{"formula": "Fe2AlSi", "sg": "P4/mmm, no. 123", "case": "-3.6% equibiaxial strain in (100)", "xc": "HSE06", "density of states within about 0.2 eV of the Fermi level [states/eV per atom]": 0.255, "mean Fermi velocity [10⁵ m/s]": 6.346, "energy relative to the unstrained cell [meV/atom]": 47.85, "mean in-plane stress, positive in tension [GPa]": -21.14}
{"formula": "perovskite bismuth indate", "sg": "Pna21, no. 33", "case": "+2.4% biaxial strain parallel to (001), zero out-of-plane strain", "xc": "DD-r2SCANH", "theoretical smallest direct gap [eV]": 4.727}
{"formula": "TiHfSSe3", "sg": "P3m1", "xc": "rVV10", "bulk modulus [GPa]": 37}
{"formula": "W3Nb", "sg": "Cmcm, no. 63", "xc": "PBEsol", "bulk modulus [GPa]": 286}
{"formula": "HfFe4Pd", "sg": "F-43m, no. 216", "case": "strained +2.25% in shear between [110] and [001]", "xc": "PBEsol+DMFT", "largest lasting moment of a d shell in the paramagnet [μB]": 1.580, "largest instantaneous moment of a d shell [μB]": 2.268, "mass enhancement of the quasiparticles": 3.559}
{"formula": "SrCaBiSbO6", "sg": "R3, no. 146", "xc": "PBEsol", "shear modulus (Hill average) [GPa]": 55.39, "Young's modulus (Hill average) [GPa]": 144.6, "elastic constant C11 [GPa]": 225.8, "elastic constant C12 [GPa]": 104.2, "elastic constant C13 [GPa]": 75.16, "elastic constant C33 [GPa]": 173.1}
{"formula": "TlTaF6", "sg": "R-3m, no. 166", "xc": "rVV10", "remark": "without LO-TO splitting", "highest zone-center phonon frequency [cm⁻¹]": 656}
{"formula": "platinum pernitride (PtN2)", "sg": "Pa-3, no. 205", "xc": "LAK", "volume [Å³ per atom]": 10}
{"formula": "MgTi", "sg": "P-6m2, no. 187", "xc": "HSE06", "theoretical band gap [eV]": 0.0}
{"formula": "In4GaPAs4", "sg": "R3m, no. 160", "case": "+4.5% equibiaxial strain in (0001)", "xc": "PBEsol", "lowest optical phonon at the zone centre (negative if imaginary) [cm⁻¹]": 33.29}
{"formula": "Sc3S2", "sg": "R-3m, no. 166", "case": "+2.4% axial strain in the [0001] direction", "xc": "LAK", "density of states within about 0.2 eV of the Fermi level [states/eV per atom]": 0.778}
{"formula": "RbTlPdF3Br", "sg": "Pm, no. 6", "xc": "PBEsol", "volume [Å³ per atom]": 22}